Calculated properties

According to r2SCAN, interstitial Pt in amorphous Hf41Si11N48 (relaxation started from the biggest holes in the network, averaged over sites) (remark: this method missed its lab check; a learned potential made the glass; single hops understate the barrier to diffusion) has a lowest hopping barrier (single jump) of 1.43 eV and a solution energy at the transition state of the lowest-barrier hop (bulk Pt reference) of 0.44 eV.
According to RPBE on r2SCAN geometries, interstitial Ta in amorphous Ru72B28 (relaxation started from the biggest holes in the network, averaged over sites) (remark: the same calculation in r2SCAN missed its lab check; a learned potential made the glass; other atoms move most in some hops; some hops end in hardly any well; single hops understate the barrier to diffusion) has a lowest hopping barrier (single jump) of 2.10 eV.
At the PBEsol on r2SCAN geometries level, interstitial Be in amorphous Ti38B25N37 (relaxation started from the biggest holes in the network, averaged over sites) (remark: the same calculation in r2SCAN missed its lab check; a learned potential made the glass; some hops end in hardly any well; single hops understate the barrier to diffusion) shows a lowest hopping barrier (single jump) of 1.11 eV and a solution energy at the transition state of the lowest-barrier hop (bulk Be reference) of 0.62 eV.
At the r2SCAN level, an extra Ga atom in amorphous TiSi (relaxed from the largest voids, mean over sites) (remark: this method missed its lab check; a learned potential made the glass; single hops understate the barrier to diffusion) shows a lowest hopping barrier (single jump) of 0.99 eV and a solution energy at the transition state of the lowest-barrier hop (bulk Ga reference) of 1.60 eV.
According to r2SCAN, interstitial Be in amorphous Ni50Ta50 (relaxation started from the biggest holes in the network, averaged over sites) (remark: this method missed its lab check; a learned potential made the glass; single hops understate the barrier to diffusion) has a lowest hopping barrier (single jump) of 1.27 eV.
At the PBEsol on r2SCAN geometries level, an extra Re atom in amorphous Ti38B25N37 (relaxed from the largest voids, mean over sites) (remark: the same calculation in r2SCAN missed its lab check; a learned potential made the glass; other atoms move most in some hops; single hops understate the barrier to diffusion) shows a lowest hopping barrier (single jump) of 1.93 eV and a solution energy at the transition state of the lowest-barrier hop (bulk Re reference) of 2.44 eV.
At the PBEsol on r2SCAN geometries level, interstitial Bi in amorphous Ni55W45 (relaxation started from the biggest holes in the network, averaged over sites) (remark: the same calculation in r2SCAN missed its lab check; a learned potential made the glass; other atoms move most in some hops; single hops understate the barrier to diffusion) shows a lowest hopping barrier (single jump) of 1.94 eV.
According to r2SCAN, interstitial Pt in amorphous Ru46W28N26 (relaxation started from the biggest holes in the network, averaged over sites) (remark: this method missed its lab check; a learned potential made the glass; single hops understate the barrier to diffusion) has a lowest hopping barrier (single jump) of 1.16 eV.